First-principles data

* BaGaP2O8 in No. 12, neutral vacant oxygen site (site 2 of 3), 36-atom supercell, referenced to the pure elements: vdW-DF2 (remark: doubtful: it includes the strain energy of another functional's geometry) formation energy 0.43 eV
* Ti8Ta in No. 139, (100) surface, 8.7 Å slab: HSE electronic density of states near the Fermi level (within about 0.2 eV) 0.817 states/eV per atom
* MgZn3SeTe3 in No. 8, neutral antisite magnesium on the zinc sublattice (next to 1 Se and 3 Te), 32-atom supercell, referenced to the pure elements: r²SCAN formation energy -1.00 eV
* Cu2Ge in No. 129, (100) surface, 9.2 Å slab: r²SCAN+SOC surface energy σ 1.23 J/m^2
* InGaS2 in No. 186, 2D sheet, 3 layers thick: r²SCAN+D3(BJ) calculated direct gap Eg,dir 1.504 eV
* MgPb2HgSe4 in No. 121: PET-OMat-S (machine-learned potential) atomic volume 34.5 Å3/atom
* Y5HfN6 in No. 12, (010) surface, 10.1 Å slab: r²SCAN electronic density of states near the Fermi level (within about 0.2 eV) 0.245 states/eV per atom
* Ta14SiGe in Cmmm: r²SCAN atomic volume 17.7 Å3/atom